With r2SCAN+rVV10, we obtain for the etch step F2(g) → 2 F (near the surface, with no covalent bond to it), with none of the surface's bonds parted, where those two aren't free atoms, but lie 2.0 Å apart as the molecule's anion (the first reaction of F2 near the C-C back bond of (*C)3CH) on diamond(111), with one H on each top C atom (0.88 nm² cell) (remark: this method missed its lab check on barriers; a spin crossing wasn't calculated; another bond may react more easily; no saddle was found) an activation barrier (from the start of the path) of 0.00 eV. Calculations on the etch step (*Si)(*SiH)SiCl2 + HCl(g) → (*Si)SiCl3 + *SiH2 (HCl breaking the Si-Si chain bond; once the site has reacted with 1 HCl) on H/Si(110) at a coverage of one H on every top-layer Si atom (1.25 nm² surface cell) with r2SCAN+rVV10 (remark: this method missed its lab check on barriers) yield an activation barrier (from the adsorbed state) of 1.64 eV. With r2SCAN+rVV10, we obtain for the reaction O-H* + SiH3(NiPr2) → O-SiH3* + HNiPr2 (first ligand exchange) on hydroxylated bixbyite Y2O3(111), OH_br density = 3.1 nm⁻² (br = bridging) (1.94 nm² surface cell) (remark: this method missed its lab check on barriers; a higher saddle may lie on the way) an activation barrier (from the adsorbed state) of 0.93 eV, a transition-state energy (relative to the separated reactants) of -0.42 eV and a reverse barrier (from the adsorbed products) of 0.57 eV. Calculations on the reaction O-AlEt2* + H2O → O-AlEt(OH)* + C2H6 (co-reactant's ligand exchange; following O-H* + AlEt3 → O-AlEt2* + C2H6; the grafted Al is bonded to one O and one OH of the surface) on amorphous Ta2O5 with an areal OH density of 4.7 groups/nm² (1.27 nm² surface cell) with rev-vdW-DF2//r2SCAN+rVV10 (remark: r2SCAN+rVV10 missed its lab check on barriers; a lower path may exist; one patch of a glass that a learned potential made) yield an activation barrier (from the adsorbed state) of 0.91 eV, a transition-state energy (relative to the separated reactants) of 0.16 eV and a reverse barrier (from the adsorbed products) of 1.91 eV. With rev-vdW-DF2//r2SCAN+rVV10, we obtain for the reaction Cl(g) + H* → HCl(g) (abstraction by a radical) at a surface C atom on diamond(110):H (1.07 nm² surface cell) (remark: r2SCAN+rVV10 missed its lab check on barriers; no saddle was found; the surface has already gained unpaired spins) an activation barrier (from the adsorbed state) of 1.02 eV. With HSE06-D3(BJ)//r2SCAN+rVV10 with a ωB97M-V cluster correction, we obtain for the etch step (*O)3Si(OH) + H2O(g) → (*O)2Si(OH)2 + *OH (H2O breaking the Si-O back bond, with a neighbouring group of the surface as the proton's relay) on amorphous SiO2 with 1.4 free OH per nm² (at the Si that starts bonded to O at 1.62, O at 1.64, O at 1.64 and O at 1.66 Å, whose 1.64 Å bond breaks, 1.45 nm² cell) (remark: r2SCAN+rVV10 missed its lab check on barriers; a higher saddle may lie on the way; one patch of a glass that a learned potential made; one site of one small amorphous model; other bonds change too; the barrier may be largely the molecule's release from another site; the surface is metastable, as it has a lower form) an activation barrier (from the adsorbed state) of 2.26 eV, a transition-state energy (relative to the separated reactants) of 1.22 eV and a reverse barrier of 2.20 eV. Calculations on the etch step *Ru + *I → RuI(g) (the Ru is an adatom, and takes I from the terrace) on Ru(0001) with its terrace covered by 1.0 I per nm² (1.01 nm² surface cell) with r2SCAN+rVV10 (remark: not checked against measurements; the products lie above the transition state; the saddle covers only part of the step) yield an activation barrier of 0.18 eV. Calculations on the etch step (*Ge)2(*GeH)Ge• + CH2F2(g) → (*Ge)2(*GeH)GeF + CH2F(g) (the dangling bond taking F from CH2F2) on (100) germanium with a 2×1 dimer reconstruction and every dimer atom singly H-terminated (1.28 nm² surface cell) with HSE06-D3(BJ)//r2SCAN+rVV10 (remark: this method missed its lab check on barriers; semilocal DFT tends to lower or remove radicals' barriers) yield an activation barrier (from the adsorbed state) of 1.48 eV, a transition-state energy (relative to the separated reactants) of 1.28 eV, a reverse barrier (from the adsorbed products) of 1.05 eV and an overall barrier (largest rise from any state to a later one, desorption included) of 1.48 eV. With HSE06-D3(BJ)//r2SCAN+rVV10 with a ωB97M-V cluster correction, we obtain for the etch step (*Ge)2(*GeH)Si(OH) + H2O(g) → (*Ge)2Si(OH)2 + *GeH2 (H2O breaking the Si-Ge dimer bond) on Si0.5Ge0.5(100), with OH on each dimer's Si and H on its Ge, on alternate sides of the row (at the Si that starts bonded to O at 1.66, Ge at 2.39, Ge at 2.39 and Ge at 2.46 Å, whose 2.46 Å bond breaks, 1.22 nm² cell) (remark: r2SCAN+rVV10 missed its lab check on barriers; one random arrangement of the alloy) an activation barrier (from the adsorbed state) of 1.33 eV, a transition-state energy (relative to the separated reactants) of 0.78 eV and a reverse barrier of 1.79 eV. Calculations on the reaction InMe3 → InMe2* + Me* (dissociative adsorption) on (2×1)-O/W(110) with 1/2 ML of O at 3-fold sites (1.13 nm² surface cell) with r2SCAN+rVV10 (remark: this method missed its lab check on barriers; a barrierless path may exist) yield an activation barrier (from the adsorbed state) of 0.01 eV, a transition-state energy (relative to the separated reactants) of -0.89 eV, a reverse barrier of 1.00 eV and an overall barrier (largest rise from any state to a later one) of 0.01 eV. With RPBE//r2SCAN+rVV10, we obtain for the reaction NH2* + N2H4 → NHNH2* + NH3 (surface group's replacement) on amorphous Si2N2O with 1.7 NH2, 3.4 OH and 3.4 NH per nm² (1.18 nm² supercell) (remark: not checked against measurements; its edge-sharing tetrahedra may be unusually reactive; one patch of a glass that a learned potential made) an activation barrier (from the adsorbed state) of 1.56 eV, a transition-state energy (relative to the separated reactants) of 1.38 eV and a reverse barrier (from the adsorbed products) of 1.34 eV. With r2SCAN+rVV10, we obtain for the reaction OH* + H2O2 → OOH* + H2O (surface group's replacement) on monoclinic HfO2(-111) bearing 2.3 terminal OH and 2.3 bridging OH per nm² (hydroxylated) (1.31 nm² supercell) (remark: not checked against measurements; the barrier may be largely the molecule's release from another site; the reference surface relaxed to a lower form; the surface rearranged as it relaxed) an activation barrier (from the adsorbed state) of 0.30 eV, a transition-state energy (relative to the separated reactants) of -1.30 eV, a reverse barrier (from the adsorbed products) of 0.09 eV and an overall barrier (largest rise from any state to a later one, desorption included) of 1.34 eV. Calculations on the reaction SiH2Cl2(g) → SiH2Cl* + Cl* (dissociative adsorption) at the two atoms of one dimer (bare Ge and bare Ge) on hydrogen-covered Ge0.875Sn0.125 (001) surface with 2×1 periodicity, apart from the reaction site, with in-plane lattice constrained to germanium (ε = −1.9%) (2.56 nm² surface cell) with RPBE//r2SCAN+rVV10 (remark: r2SCAN+rVV10 missed its lab check on barriers; one random arrangement of the alloy) yield an activation barrier (from the adsorbed state) of 0.46 eV, a transition-state energy (relative to the separated reactants) of 0.71 eV, a reverse barrier of 1.32 eV and an overall barrier (largest rise from any state to a later one) of 0.71 eV. With r2SCAN+rVV10, we obtain for the reaction O-Ga(NMe2)2* + H2O → O-Ga(NMe2)(OH)* + HNMe2 (co-reactant's ligand exchange; following O-H* + Ga(NMe2)3 → O-Ga(NMe2)2* + HNMe2; the grafted Ga is bonded to one O and one OH of the surface) on hydroxylated wurtzite ZnO(0001) with 5.6 bridging OH/nm² (1.08 nm² surface cell) (remark: this method missed its lab check on barriers; a higher saddle may lie on the way; a lower path may exist; the barrier may be largely the molecule's release from another site; the polar slab has an unscreened field) an activation barrier (from the adsorbed state) of 1.23 eV, a transition-state energy (relative to the separated reactants) of -0.12 eV and a reverse barrier (from the adsorbed products) of 0.63 eV. Calculations on the reaction F* + SiF3* → SiF4 (ligand's removal by a reducing agent's fragment; following SiF4 → SiF3* + F*; the grafted Si is bonded to three Ta of the surface) on pristine Ta(110) surface (1.23 nm² surface cell) with RPBE//r2SCAN+rVV10 (remark: not checked against measurements; its electronic state is in doubt) yield an activation barrier of 0.92 eV. Calculations on the reaction PH3(g) + CH3* → PH2* + CH4(g) (exchange with a surface group; the molecule's H atom bonds to the surface group's C atom, and the rest of the molecule stays on the surface) at a surface Ga atom on otherwise adsorbate-free GaSb(110) surface (adjacent Sb-H group, surface supercell of 1.58 nm²) with HSE06-D3(BJ)//r2SCAN+rVV10 (remark: not checked against measurements) yield an activation barrier (from the adsorbed state) of 1.30 eV, a transition-state energy (relative to the separated reactants) of 0.27 eV and a reverse barrier (from the adsorbed products) of 1.37 eV. Calculations on the reaction C3H8(g) → CH(CH3)2* + H* (dissociative adsorption; CH(CH3)2 goes to the Al adatom and H to the N rest atom) at an adatom and the nearest rest atom (bare Al and bare N) on clean AlN(000-1)-(2×2) surface with Al adatoms (1.00 nm² surface cell) with ωB97M-V//r2SCAN+rVV10 (remark: r2SCAN+rVV10 missed its lab check on barriers) yield an activation barrier (from the adsorbed state) of 1.26 eV, a transition-state energy (relative to the separated reactants) of 0.54 eV and a reverse barrier of 2.99 eV. Calculations on the etch step CH3Cl(g) → CH3 (on 1 Al and 2 Ru) + Cl (on 2 Ru) (CH3Cl breaking its C-Cl bond) on (110)-oriented RuAl with a clean surface (1.00 nm² surface cell) with r2SCAN+rVV10 (remark: not checked against measurements; r2SCAN+rVV10's magnetism here may be an artefact) yield an activation barrier (from the adsorbed state) of 0.75 eV and a transition-state energy (relative to the separated reactants) of -0.05 eV. With HSE06-D3(BJ)//r2SCAN+rVV10, we obtain for the reaction GeCl2(g) + Cl* → GeCl3* (insertion in a surface bond) at a surface Sn atom next to Ge on Cl-covered Ge(001)-2×1 (2.56 nm² cell) (remark: not checked against measurements) an activation barrier (from the adsorbed state) of 0.32 eV, a transition-state energy (relative to the separated reactants) of -0.18 eV, a reverse barrier of 0.73 eV and an overall barrier (largest rise from any state to a later one) of 0.32 eV. With HSE06-D3(BJ)//r2SCAN+rVV10, we obtain for the ligand transfer O* + SOCl2 → O-SOCl* + Cl*, which hands Cl to a top La atom (originally bonded to 6 O) on bare hexagonal La2O3(0001) (1.20 nm² cell) (remark: not checked against measurements; a lower path may exist) an activation barrier (from the adsorbed state) of 0.03 eV, a transition-state energy (relative to the separated reactants) of -1.15 eV, a reverse barrier of 1.67 eV and an overall barrier (largest rise from any state to a later one) of 0.03 eV. Calculations on the reaction N-H* + SiHCl3 → N-SiHCl2* + HCl (first ligand exchange) on β-Si3N4(0001) surface with 6.0 NH2/nm² and 6.0 NH/nm² (1.50 nm² surface cell) with RPBE//r2SCAN+rVV10 (remark: r2SCAN+rVV10 missed its lab check on barriers; a lower path may exist) yield an activation barrier (from the adsorbed state) of 0.35 eV and an overall barrier (largest rise from any state to a later one, desorption included) of 0.75 eV. With ωB97M-V//r2SCAN+rVV10, we obtain for the ligand transfer F* + BBr3 → Br* + BFBr2, which hands Br to a top Hf atom (originally bonded to 6 F) on amorphous form of HfF4 (1.39 nm² surface cell) (remark: r2SCAN+rVV10 missed its lab check on barriers; one site of one small amorphous model) an activation barrier (from the start of the path) of 0.02 eV, a transition-state energy (relative to the separated reactants) of -0.37 eV and a reverse barrier (from the adsorbed products) of 0.42 eV. With rev-vdW-DF2//r2SCAN+rVV10, we obtain for the ligand transfer F* + CCl4 → Cl* + CFCl3, which hands Cl to a top La atom (originally bonded to 9 F) on LaF3 (0001) surface (1.33 nm² surface cell) (remark: r2SCAN+rVV10 missed its lab check on barriers; a lower path may exist; other bonds change too) an activation barrier (from the adsorbed state) of 1.60 eV, a transition-state energy (relative to the separated reactants) of 1.16 eV, a reverse barrier (from the adsorbed products) of 1.78 eV and an overall barrier (largest rise from any state to a later one, desorption included) of 1.60 eV. Calculations on the etch step *AlF2 + HCl(g) → *AlF2-Cl + H (on 1 O) (HCl splitting its H-Cl bond) on fluorinated α-Al2O3(0001) with 5.1 terminal F and 5.1 μ-F per nm² (1.37 nm² surface cell) with HSE06-D3(BJ)//r2SCAN+rVV10 (remark: not checked against measurements) yield an activation barrier (from the adsorbed state) of 0.73 eV, a transition-state energy (relative to the separated reactants) of 0.34 eV, a reverse barrier of 0.68 eV and an overall barrier (largest rise from any state to a later one) of 0.73 eV. With rev-vdW-DF2//r2SCAN+rVV10, we obtain for the etch step (*As)2(*AsCl)InCl → the surface without it + InCl(g) (InCl leaving; once the site has reacted with 1 Cl2) on bare InAs(110) (1.57 nm² cell) (remark: not checked against measurements; it's only for a move to another site; other bonds change too; the saddle covers only part of the step; the saddle may be that of another motion) an activation barrier of 1.57 eV, a reverse barrier (from the adsorbed products) of 0.53 eV and an overall barrier (largest rise from any state to a later one, desorption included) of 1.78 eV. Calculations on the reaction Si-H + NH3 → Si-NH2 + H2 of one molecule with one Si-H bond in hydrogenated amorphous silicon, with 10% H (modelled as H12Si108) (mean over 3 typical bonds) with PBE0-D3(BJ) on r2SCAN+rVV10 geometries (remark: barely checked against measurements; a learned potential made the glass; probably about 0.2 eV too low, to judge by coupled cluster on molecules; counts from a state in which the molecule or bond has already parted; at some sites the molecule is no longer intact at the start; at some sites it includes the molecule's move from another atom, where it may react more easily) yield an activation barrier (from the molecule's lowest state beside the bond) of 0.85 eV. Calculations on the reaction Si-O + H2S → Si-SH + H-O of one molecule with one Si-O bond in vitreous HfSiO4 (at the bond with the most stable TS found) with r2SCAN on r2SCAN+rVV10 geometries (remark: barely checked against measurements; a learned potential made the glass; probably about 0.2 eV too low, to judge by coupled cluster on molecules; the search is unsure in glasses with a metal; the molecule may have easier ways to react; the attacked bond doesn't fully break; a higher saddle may lie on the way; includes the molecule's move from another atom, where it may react more easily) yield an activation barrier (from the molecule's lowest state beside the bond) of 0.58 eV. With r2SCAN+rVV10, we obtain for the reaction GaCl3(g) + NH2* → NH(GaCl2)* + HCl(g) (exchange with a surface group; the two bonds swap partners) at a surface In atom on otherwise hydrogen-covered InN(0001) surface (H on 3 of every 4 surface atoms, including a neighbouring In, 1.30 nm² slab cell) (remark: not checked against measurements; other bonds change too; the saddle may be that of another motion; the surface rearranged as it relaxed) an activation barrier (from an intermediate) of 2.73 eV, a transition-state energy (relative to the separated reactants) of -0.43 eV, a reverse barrier (from an intermediate) of 1.39 eV and an overall barrier (largest rise from any state to a later one, desorption included) of 2.93 eV. With RPBE//r2SCAN+rVV10, we obtain for the etch step CH3Cl(g) → CH3 (on 1 Ir) + Cl (on 3 Ir) (CH3Cl breaking its C-Cl bond) on pristine Ir(111) surface (1.02 nm² surface cell) (remark: not checked against measurements; a lower path may exist) an activation barrier (from the adsorbed state) of 1.38 eV, a transition-state energy (relative to the separated reactants) of 1.58 eV, a reverse barrier of 1.98 eV and an overall barrier (largest rise from any state to a later one) of 1.58 eV. Calculations on the etch step *OH + *OH → *O + H2O(g) (H2O forming from OH and a neighbouring OH; once the site has reacted with 2 HCl) on (110)-oriented RuO2 with a clean surface (1.18 nm² surface cell) with RPBE//r2SCAN+rVV10 (remark: not checked against measurements; its electronic state is in doubt; r2SCAN+rVV10's magnetism here may be an artefact; the initial surface may have a lower form) yield an activation barrier of 1.87 eV and a reverse barrier (from the adsorbed products) of 1.06 eV. With r2SCAN+rVV10, we obtain for the reaction O-SnMe3* + H2O → O-SnMe2(OH)* + CH4 (co-reactant's ligand exchange; following O-H* + SnMe4 → O-SnMe3* + CH4; the grafted Sn is bonded to one O of the surface) on hydroxylated rutile SnO2(110), with 4.7 terminal OH and 4.7 bridging OH per nm² (1.29 nm² cell) (remark: this method missed its lab check on barriers; other bonds change too; sensitive to the slab's thickness) an activation barrier (from the adsorbed state) of 1.44 eV, a transition-state energy (relative to the separated reactants) of 0.70 eV and a reverse barrier (from the adsorbed products) of 1.96 eV. With r2SCAN+rVV10, we obtain for the reaction Ge-Ge + HCl → Ge-Cl + H-Ge of one molecule with one Ge-Ge bond in vitreous GeSe (at the bond with the most stable TS found) (remark: barely checked against measurements; a learned potential made the glass; probably about 0.2 eV too low, to judge by coupled cluster on molecules; the molecule may have easier ways to react; the attacked bond doesn't fully break) an activation barrier (from the molecule's lowest state beside the bond) of 0.67 eV.